First-principles data

[LDA] SnIn2GeTe4 in #10, Ge-site Sb, 1 of 4 replaced: electronic density of states near the Fermi level (within about 0.4 eV) = 0.402 states/eV per atom
[AM05] La2GaAl5 in Amm2, Si substituting for Ga, 1 in 4: electronic density of states near the Fermi level (within about 0.4 eV) = 0.331 states/eV per atom
[GGA-PBEsol] intermetallic Ta2W5 in #166, W-site Hf (next to 4 Ta and 4 W), 1 of 20 replaced: electronic density of states near the Fermi level (within about 0.4 eV) = 0.487 states/eV per atom
[HSE] Zr3VC2 in P63/mmc (remark: not the ground state): electronic density of states near the Fermi level (within about 0.4 eV) = 0.434 states/eV per atom, spin polarization near EF = -13.96 %, highest spin moment of any atom = 2.210 μ_B
[LDA] Ti7As2S2 in #44: electronic density of states near the Fermi level (within about 0.4 eV) = 0.684 states/eV per atom
[HISS] intermetallic TiCr2Mn in #216: electronic density of states near the Fermi level (within about 0.4 eV) = 0.671 states/eV per atom
[r²SCAN] Y5SnTe4 (yttrium tin telluride) in #87, neutral vacant Y site (next to 2 Sn and 4 Te), simulation box of 30 atoms: electronic density of states near the Fermi level (within about 0.4 eV) = 0.384 states/eV per atom
[r²SCAN+SOC] intermetallic Zr3Au in #123: electronic density of states near the Fermi level (within about 0.4 eV) = 0.796 states/eV per atom
[HSE03] intermetallic Ta3NbW8 in #156, neutral vacant W site (site 2 of 8), simulation box of 36 atoms: electronic density of states near the Fermi level (within about 0.4 eV) = 0.536 states/eV per atom
[mBEEF] intermetallic SrCu in #194, Cu-site Pt (site 2 of 2), 1 of 16 replaced: electronic density of states near the Fermi level (within about 0.4 eV) = 0.551 states/eV per atom
[r²SCAN+SOC] NaInGe in F-43m: electronic density of states near the Fermi level (within about 0.4 eV) = 0.063 states/eV per atom
[r²SCAN] intermetallic Ti7Fe5Co in #8 (remark: doubtful): electronic density of states near the Fermi level (within about 0.4 eV) = 0.876 states/eV per atom, spin polarization near EF = 3.13 %, highest spin moment of any atom = 2.371 μ_B